| Formula | Space group | Case | Functional | Remark | Result |
|---|---|---|---|---|---|
| Al(CH2CHCH2)(N(CH3)2) adsorbed on Al/Ni-terminated NiAl(110) | - | - | optB88-vdW//rev-vdW-DF2 | the same calculation in rev-vdW-DF2 missed its lab check | energy of formation from Al(s), CH4(g), NH3(g) and H2(g) 2.70 eV |
| amorphous InZnO_x (In/Zn = 1/5) | - | In atom (bonded to 5 O; 3.49 Å from the defect) at an O vacancy holding one H (charge -1; as H on metal; the missing O was bonded to 3 In; nearest metals In at 2.1 Å, In at 2.1 Å, In at 2.3 Å, In at 3.5 Å and Zn at 3.5 Å) | LAK on r2SCAN geometries | such values missed their lab check, which had only other elements; a learned potential made the glass; it may ionize in a larger cell; metals trap two of the electrons, and in HSE06 such forms are almost never as stable as charge +1 | ¹¹⁵In nuclear quadrupole coupling constant (C_Q) 305 MHz |
| the reaction SiH2N(C(CH3)(NCH3))(CH3)* → SiHN(C(CH3)(NCH3))(CH3)* + H* on Cu(111) | - | - | r2SCAN+rVV10//rev-vdW-DF2 | not checked against measurements | ΔE of reaction with adsorbates at infinite separation 0.14 eV |
| MeNH2 adsorbed on bare Ir(111) | - | adsorbed without dissociation, 0.98/nm² | RPBE | - | shortest N(adsorbate)-Ir(surface) bond length 2.21 angstrom |
| OH-covered monoclinic HfO2(-111) (2.3 terminal OH nm⁻², 2.3 bridging OH nm⁻²) | - | gain peak (mostly the antisymmetric C-H stretch of CH3 bonded to C) in the infrared difference spectrum (after less before, reacting groups only, field normal to the surface, 20 cm-1 line width) of the step O-H* + ZnEt2 → O-ZnEt* + C2H6, cell area 1.3 nm² | r2SCAN+rVV10 | not checked against measurements; the product may have lower forms | integrated absorption intensity A gained per cell, as for one IR line of equal height 33 km/mol |
| surface Si vacancy on Si-terminated HfSi2(021) (C49 structure) | - | unreconstructed surface | RPBE | the same calculation in r2SCAN missed its lab check on pure metals' adatoms; another, rearranged cut of this plane is lower; this ideal face wouldn't be stable in equilibrium | diffusion barrier Em along [100] 0.94 eV; activation energy for diffusion along [100] (formation + migration), stoichiometric crystal at 300 °C 1.45 eV; migration energy in the [100] direction referenced to the lowest metastable state on the path 0.73 eV; migration energy barrier transverse to [100] 1.60 eV; diffusion activation energy Q = E_f + Em across [100], stoichiometric crystal at 300 °C 2.12 eV |
| GaN | P63mc | B4 structure, fully relaxed (pure) shear in the (11-20)[0001] system | r2SCAN meta-GGA | - | deformation energy (21% strain in shear) 149.8 meV per atom; deformation energy (24.5% strain in shear) 202.1 meV per atom; deformation energy (28% strain in shear) 261.2 meV per atom; deformation energy (31.5% strain in shear) 325.7 meV per atom |
| a free-standing (010) film of 4 cation layers cut from polar orthorhombic (Pca21) ZrO2 | - | polar axis c, with 2 H2O taken up on each face per 27 Å² cell | r2SCAN+rVV10 | not checked against measurements; it may have no barrier to the lower form; sensitive to the arrangement of H; only metastable | magnitude of the vacuum-level step across the film 0.00 eV; IE shift vs. bare film (from bulk Ev, avg. of both faces) -0.42 eV |